Calculated properties

Q: What does HSE06 hybrid DFT give for Ba₂Bi₂O₅ [Ima2, no. 46] (remark: doubtful: two programs disagree under PBEsol)?
A: The first-shell Bi bond distance (max.) is 2.662 Å.